Simulation summary

| formula | system | functional | remark | quadrupole coupling C_Q of ¹¹⁵In [MHz] |
|---|---|---|---|---|
| amorphous indium zinc oxide with an atomic In:Zn ratio of 5:1 | In atom (bonded to 5 O at 2.06 to 2.25 Å), pristine, quenched model 7 | LAK on r2SCAN geometries | such values missed their lab check, which had only other elements; a learned potential made the glass | -247 |